Formula; Symmetry; Theory; Result
KAs4O6At; P6/mmm; DFT-HSE06; "theoretical least direct gap 3.75 eV; theoretical band gap with spin-orbit coupling 3.04 eV; theoretical least direct gap with spin-orbit coupling 3.47 eV"
GaTaVO₆; P4₂nm; r2SCAN+U shifted to the HSE06 gap; "onset of direct absorption at 1 per μm 3.20 eV; theoretical onset above band gap 0.01 eV; onset of direct absorption at 10 per μm 4.30 eV; direct absorption at 589 nm 0.00 per μm; efficiency of an ideal solar cell 0.5 μm thick by direct absorption 2.1 %"
NiGaSn; F4̄3m; DFT-r2SCAN; "electrons per atom (filled shells, Ni 3d) 8.9; band centre from the Fermi level (filled shells, Ni 3d) -2.25 eV; electrons per atom (filled shells, Ga 4s) 1.2; band centre from the Fermi level (filled shells, Ga 4s) -6.68 eV; electrons per atom (filled shells, Ga 4p) 2.2; band centre from the Fermi level (filled shells, Ga 4p) -4.00 eV"
Ca₂Au₃In₄Si₂; Cmmm; DFT-r2SCAN; "unscreened plasma energy of free electrons 5.39 eV; least unscreened plasma energy over polarisations 4.10 eV; lowest plasmon 11.31 eV; plasmonic quality −ε1/ε2 at 633 nm 0.21; sunlight absorbed by an opaque piece 35 %; daylight through a 10 nm film 25 %"